Simulation summary

formula  symmetry  system  theory  remark  result
orthorhombic HgSTe₄Zn₄  Imm2, No. 44  -  MACE-MPA-0 (machine-learned potential)  without LO-TO splitting  highest optical phonon frequency at Γ 265 cm⁻¹
orthorhombic Al₆Co₅Cu  Cmmm, No. 65  (010) face, slab thickness = 6.1 Å  r2SCAN  doubtful  DOS near EF (about ±0.2 eV) 0.519 states/eV per atom
cubic CuGaIrPd  F4̄3m, No. 216  (110) face, slab thickness = 6.3 Å  HSE06  -  DOS near EF (about ±0.2 eV) 0.455 states/eV per atom
monoclinic C₄Ge₃  Cm, No. 8  P_Ge defect (site 4 of 6), substitution level 1/18  r2SCAN  -  DOS near EF (about ±0.4 eV) 0.144 states/eV per atom